DFT results

## 1L-TaOBr2 in the NbOI2-type phase, structure relaxed starting from a polar configuration
GGA-PBEsol results
remark: the same calculation in r2SCAN+rVV10 missed its lab check; it has no polar well
metal-site polar displacement along the M–O chains: 0.000 Å